According to DFT (r2SCAN), BaPbNCl (Pmm2) (at 6 gigapascals) has a distance from lead to the furthest atom in its first coordination sphere of 2.285 Å and a volumetric strain of -12.05 %.
According to hybrid DFT (HSE06), Pb2SnZnS4 (Pm) (at 2 gigapascals) has a distance from lead to the furthest atom in its first coordination sphere of 3.340 Å and a volumetric strain of -8.466 %.
According to DFT (r2SCAN), α-PbO2 (Pbcn) (-1.6% uniaxial strain along [100]) has a distance from lead to the furthest atom in its first coordination sphere of 2.233 Å and an average lateral strain of 0.749 %.
According to DFT (r2SCAN), Pb3Be3S2Se4 (Cm) (ε_[010] = +1.5%, uniaxial) has a distance from lead to the furthest atom in its first coordination sphere of 3.103 Å and an average lateral strain of -0.351 %.
According to DFT (r2SCAN), ZrZnPbAl (Pmmm) has a distance from lead to the furthest atom in its first coordination sphere of 3.068 Å.
At the hybrid DFT (HSE06) level, PbTi2SnO6 (Amm2) shows a distance from lead to the furthest atom in its first coordination sphere of 2.706 Å.
According to DFT (r2SCAN), Pb2ZnS2Se (Cmc21) (-1.5% (001) biaxial strain) has a distance from lead to the furthest atom in its first coordination sphere of 3.608 Å and a relative change in the (001) interplanar spacing of 1.296 %.
At the DFT (r2SCAN) level, PbSi5 (Fmm2) shows a distance from lead to the furthest atom in its first coordination sphere of 2.694 Å.
According to hybrid DFT (HSE06), Pb3STe2 (Immm) (+3% (010) biaxial strain) has a distance from lead to the furthest atom in its first coordination sphere of 3.374 Å and a relative change in the (010) interplanar spacing of -0.501 %.